Simulation summary

We ran PBEsol on Sc2MnFeSi2 (P-4m2) and found that its E_f is -0.7 eV/atom. We ran rev-vdW-DF2 on tetragonal MgFe3Se4 (P-4m2) (FM ordering) and found that its E_f is -0.3 eV/atom. We ran PBEsol on monoclinic Ga3Al3N5P (Cm) and found that its E_f is -0.8 eV/atom. We ran PBE+U on monoclinic Mn11NiO16 (P2) and found that its E_f is -2.0 eV/atom. We ran SevenNet-l3i5 (machine-learned potential) on alpha-Mg3Bi2 and found that its E_f is -0.2 eV/atom. Measurements on it find a formation enthalpy of -155 kJ/mol (La2O3 type (D5_2), 298 K). When alpha-quartz-type CO2 is calculated with PBEsol, the E_f is -0.9 eV/atom. When Heusler LiAg2Sn is calculated with PBEsol, the E_f is -0.3 eV/atom. We ran rSCAN on cubic Rb4SnS4 (P-43m) (remark: doubtful: it includes the strain energy of another functional's geometry) and found that its E_f is -1.1 eV/atom. When rhombohedral SnGe2Sb2Se6 (R3m) is calculated with MS2 (remark: doubtful: it includes the strain energy of another functional's geometry), the E_f is -0.2 eV/atom. When trigonal Zr8Al2C3N3 (P-3m1) is calculated with PBE (remark: doubtful), the E_f is -1.2 eV/atom. When tetragonal LaSi2TaO8 (I-4m2) is calculated with PBE, the E_f is -2.8 eV/atom. We ran PBE+U on rhombohedral Fe3TeO6 (R-3) and found that its E_f is -1.6 eV/atom.